Calculated properties

* tetragonal Ti$_4$Mn [I4/m], on the lattice of Ti4Mo: HSE03 calculated band gap 0.00 eV
* orthorhombic In$_2$GaAlAs$_4$ [Amm2]: HISS+SOC calculated band gap 1.17 eV
* Ga3PAsN [Imm2]: r²SCAN calculated band gap 0.19 eV
* hexagonal AsSCl [P6$_3$mc]: LC-ωPBE calculated band gap 6.12 eV